compound	case	theory	remark	tr(ε_∞)/3
Hf0.5Zr0.5O2 in the tetragonal P42/nmc phase with 6.25% titanium substitution on the cation sublattice	coherent with the (001) plane of the polar phase at 0% biaxial strain, in its own most stable orientation, one SQS supercell (Hf15Zr15Ti2O64)	r2SCAN+rVV10	not checked against measurements; the tetragonal cell is distorted, and is tetragonal only on average	4.97